r2SCAN+rVV10 gives the reaction Hf-O + CH3OH → Hf-OCH3 + H-O of one molecule with one Hf-O bond in HfO$_{2}$ in non-crystalline form (one site chosen for a low-lying TS, d(Hf–O) = 1.92 Å, ∠Hf–O–Hf = 113°, 7 O on the attacked Hf, 2 Hf on the leaving O) (remark: this method missed its lab check on reaction energies; a learned potential made the glass; other bonds change too; the search is unsure in glasses with a metal; the molecule falls apart with no barrier; the attacked bond doesn't fully break) a reaction energy relative to the gas-phase molecule and the pristine glass (negative = exothermic) of -0.39 eV.
RPBE//rev-vdW-DF2 gives on Ir(111), the step SiH$_{2}$OC(CH$_{3}$)(CHC(CH$_{3}$)(O))(a) → acac(a) + SiH$_{2}$(a) (acac: acetylacetonate) (remark: not checked against measurements; a pose with a barely broken bond is lower) a reaction energy E$_{rxn}$, non-interacting separate adsorbates of -0.02 eV.
r2SCAN+rVV10//rev-vdW-DF2 gives the reaction Ru(CH2CHCH2)2(cod)* → Ru(CH2CHCH2)(CH2CHCH)(cod)* + H* on Ru(0001) (cod: 1,5-cyclooctadiene) (remark: this method puts whole depositions too far uphill) a reaction energy E$_{rxn}$, non-interacting separate adsorbates of -2.92 eV.
ωB97M-V//r2SCAN+rVV10 gives the reaction FC6H4NH2 → C6H5FN* + H* (by N-H scission) on a-Al$_{2}$O$_{3}$ with an OH site density of 7.2 sites/nm² (supercell area of 1.11 nm²) (remark: not checked against measurements; one patch of a glass that a learned potential made; the slab has a lower form) a final-state energy with products adsorbed, relative to reactants at infinite separation of -0.54 eV.
rev-vdW-DF2 gives Mo(CH$_{2}$CHCHCH$_{2}$)* dissociation to Mo(CH$_{2}$CHCHCH)* + H* at the (110) surface of molybdenum (remark: this method puts whole depositions too far uphill) a reaction energy E$_{rxn}$, non-interacting separate adsorbates of -0.32 eV.
r2SCAN+rVV10//rev-vdW-DF2 predicts that scission of surface-bound CHCHCHCHCH into surface-bound CHCHCH and C$_{2}$H$_{2}$ on the Ni/Si termination of NiSi(111) (remark: not checked against measurements) has a reaction energy E$_{rxn}$, non-interacting separate adsorbates of -0.75 eV.
optB88-vdW//rev-vdW-DF2 gives the reaction Ta(NH)Br4* → TaNBr4* + H* on N-terminated ε-TaN(10-11) (remark: this method puts whole depositions too far uphill) a reaction energy E$_{rxn}$, non-interacting separate adsorbates of -0.92 eV.
rev-vdW-DF2//r2SCAN+rVV10 predicts that the etch step H(g) → H (on its neighbour Si), with the surface's Ge-Si parted (the first reaction of H• near the Ge-Si back bond of (*Si)2GeH2; once the site has reacted with 1 H2) on Si$_{0.5}$Ge$_{0.5}$(100)-2×1 capped with one H per dimer atom (at a site where one Si atom starts bonded to Si at 2.36, Ge at 2.38, Ge at 2.39, Ge at 2.40 Å, 1.22 nm² cell) (remark: not checked against measurements; its electronic state is in doubt; one random arrangement of the alloy) has a reaction energy from the separated reactants to the product of -1.19 eV.
rev-vdW-DF2 gives the reaction N2H4* → 2 NH2* on Mo/N-terminated β-Mo2N(001) (remark: not checked against measurements) a reaction energy E$_{rxn}$, non-interacting separate adsorbates of -2.21 eV.
rev-vdW-DF2 gives BHCl* dissociation to BH* + Cl* at the (111) surface of nickel (remark: not checked against measurements) a reaction energy E$_{rxn}$, non-interacting separate adsorbates of -0.30 eV.
RPBE//rev-vdW-DF2 predicts that the dissociation step cyclo[C(CH$_{3}$)(SiH)CHCHCHCH]_ads → CpMe_ads + SiH_ads on the PtSi(011) slab terminated by Si (bulk cell axes b < a < c) (remark: not checked against measurements) has a reaction energy E$_{rxn}$, non-interacting separate adsorbates of -0.04 eV.
optB88-vdW//rev-vdW-DF2 predicts that the reaction Co(acac)3* → Co(CH3C(O)CHC(CH2)O)(acac)2* + H* on Al/Co-terminated CoAl(110) (acac: acetylacetonate) (remark: this method puts whole depositions too far uphill; close to its periodic image, so may depend on the cell's size) has a reaction energy E$_{rxn}$, non-interacting separate adsorbates of -1.11 eV.
rev-vdW-DF2//r2SCAN+rVV10 gives the reaction [C5H7O2]* + Ru(dmbd)(CO)3 → [C5H7O2]Ru(dmbd)(CO)2* + CO (Ru(dmbd)(CO)3 = tricarbonyl(2,3-dimethylbutadiene)ruthenium) at a full inhibitor layer of acetylacetone (enol) (bound by Hacac + NH2* → C5H7O2* + NH3; 3.4 per nm²) on amorphous Si$_{3}$N$_{4}$ with 4.3×10¹⁴ cm⁻² NH$_{2}$ and 4.3×10¹⁴ cm⁻² NH (supercell area of 1.16 nm²) (remark: not checked against measurements; its edge-sharing tetrahedra may be unusually reactive; one patch of a glass that a learned potential made; the slab has a lower form) a final-state energy with products adsorbed, relative to reactants at infinite separation of 0.57 eV and an overall energy change of reaction from isolated reactants to isolated products of 0.77 eV.
rev-vdW-DF2//r2SCAN+rVV10 gives the reaction [C4H10O3P]* + Ru(tmm)(CO)3 → [C4H10O3P]Ru(tmm)(CO)2* + CO (Ru(tmm)(CO)3 = tricarbonyl(trimethylenemethane)ruthenium) at a full inhibitor layer of butylphosphonic acid (bound by BuPO3H2 + H* → PC4H10O3* + H2; 5.1 per nm²), less one molecule per cell, on H-passivated Si(100)-2×1 with each dimer atom bonded to one H (supercell area of 1.18 nm²) (remark: not checked against measurements) a final-state energy with products adsorbed, relative to reactants at infinite separation of 2.00 eV and an overall energy change of reaction from isolated reactants to isolated products of 1.63 eV.
rev-vdW-DF2 gives the reaction Rh(acac)(cod)* + O* → Rh(cyclo[CH2CH2CHCHCH2CHCHCH])(acac)* + OH* on Rh(111) (acac: acetylacetonate, cod: 1,5-cyclooctadiene) (remark: this method puts whole depositions too far uphill) a reaction energy E$_{rxn}$, non-interacting separate adsorbates of 0.00 eV.
RPBE//rev-vdW-DF2 gives the reaction Ti(N(CH3)2)2Cl2* + H* → Ti(N(CH3)2)2Cl* + HCl* on Al-terminated γ-TiAl(110) (remark: this method puts whole depositions too far uphill) a reaction energy E$_{rxn}$, non-interacting separate adsorbates of 1.41 eV.